Crystal & Space group & System & Functional & Remark & Result \\
\hline
reaction Ti(CH3)2Cp2* → Ti(CH2)(CH3)Cp2* + H* on Si-terminated C54-TiSi2(111) precovered with 5.5 I per nm² & - & 1.82 nm² of surface per periodic cell & r2SCAN+rVV10//rev-vdW-DF2 & the same calculation in rev-vdW-DF2 missed its lab check on clean surfaces' barriers; the surface itself rearranges; the layer rearranges into a higher form than its reference, and a lower one may exist & activation energy from the adsorbed reactant 1.32 eV \\
monoclinic InAl7N8 & Cm & K_i, alloy with an ordered atomic arrangement & HSE & a lower state may be missing; a further charge may be stable; this method missed its lab check & most positive stable charge state 1 e; lowest stable net charge 0.00 e \\
reactant complex of the gas-phase oxidative addition Ir(MeCp) + HBr → IrH(MeCp)Br & - & spin multiplicity 3 & ωB97X-D3(BJ) & - & bromine–hydrogen distance for the bond that the reaction cleaves 1.43 Å; Mayer bond order (MBO) of the Br–H bond cleaved during the reaction 0.93; separation of the iridium and bromine atoms between which the reaction forms a bond 2.45 Å; bond order (Mayer) of the Ir–Br bond formed on going from reactants to products 0.58; separation of the iridium and hydrogen atoms between which the reaction forms a bond 3.17 Å; bond order (Mayer) of the Ir–H bond formed on going from reactants to products 0.02 \\
α-cristobalite SiO2(101) with 4.9 single silanols per nm² & - & C atom (bonded to 3 H and C; one of 10 alike) of intact adsorbed bis(N,N'-diisopropylacetamidinato)magnesium, coverage 0.61 per nm² & HSE06 ΔSCF on r2SCAN+rVV10 geometries & not checked against measurements; at best metastable, as a reacted form is lower & core-level C 1s binding-energy shift (relative to C bonded to 3 H and C in gaseous Mg(iPr-amd)2, a mean over 10 such atoms) -0.03 eV \\